Calculated properties

HfZrTiPd2Ni2As4 (Pm) by PBEsol -> mixing energy relative to Zr2TiPd2Ni2As4 and Hf2TiPd2Ni2As4 in the Pm structure 0.652 meV/atom